silanol-terminated SiO2 (α-cristobalite, (101) face) with 4.9 single ≡Si–OH sites per nm², C atom (in C7H15N2, which has no bond to the surface; bonded to N and 2 C; one of 2 alike) of reacted N,N'-dimethyl-2,4-pentanediimine (enamine) (turned into C7H15N2 (with H from the slab, with no bond to the surface)), adsorbed at an areal density of 0.61/nm² / r²SCAN ΔSCF on r²SCAN+rVV10 geometries (remark: its lab check passed, but had no case like this; other products may be lower) / C 1s binding energy (referenced to the vacuum level of the adsorbate-free surface, calibrated to one measured line) 292.31 eV
bare monoclinic HfO2(-111), C atom (in C5HF6O2; bonded to 3 F and C; C-F 1.32 to 1.38 Å, C-C 1.53 Å) of reacted hexafluoroacetylacetone (enol) (split into C5HF6O2 (on Hf) and H (on O)), coverage 0.76 per nm² / HSE06 ΔSCF on r²SCAN+rVV10 geometries (remark: its lab check passed, but had no case like this; other products may be lower; less sure, as electrons probably drifted into a level that the hole pulls down) / C 1s binding energy (referenced to the vacuum level of the adsorbate-free surface, calibrated to one measured line) 298.47 eV